DFT results

When brittle cleavage on a (111) plane containing an interstitial nickel layer in Si (No. 227) (1.95 Ni atoms/nm² (1 per 4 primitive surface cells), charge-neutral supercell, cleaved between atomic layers 2.36 Å apart) is calculated with r2SCAN+rVV10 on r2SCAN geometries (remark: not checked against measurements), the change in rigid work of separation per Ni atom relative to the pure crystal is 0.52 eV, the σ_max of the rigid traction–separation curve (estimated at the r²SCAN peak position) is 20.9 GPa and the estimated change in peak cohesive stress (σ_max − σ_max,pure)/σ_max,pure at the r2SCAN peak-traction opening is -8.2 %.